Calculated properties

NO on Ru(0001) precovered with C5HF6O2 (hfac) at 1.3 per nm², 1.59 nm² cell, hfac: hexafluoroacetylacetonate by rev-vdW-DF2 → shortest N-Ru distance (adsorbate N, surface Ru) 2.03 Å, adsorbate N–O bond length 1.23 Å